DFT results

When an R-type MoSe₂ homobilayer midway between the AbA BcB and AbA CaC registries (planes listed from the bottom, A/B/C for anions, vertical displacement field given as D/ε0, positive values point upward, atomic coordinates frozen) is calculated with r2SCAN+rVV10 (remark: not checked against measurements), the ΔE relative to AbA BcB stacking at 2 V/nm is 14.61 meV per unit cell.
When Ti(C5H5)Cl3(ad) + AlH(CH₃)₂(ad) → Ti(C5H5)Cl2(ad) + AlH(CH₃)₂Cl(ad) on γ-TiAl(110) (Al-terminated) is calculated with harmonic transition-state theory on RPBE//rev-vdW-DF2 (remark: a bond is so stretched that an adsorbate may be little more than its pieces; may include the slab's own magnetism; DFT didn't follow the whole path), the log10 kb (s⁻¹ per site, unit coverages) at 300 °C is 3.6.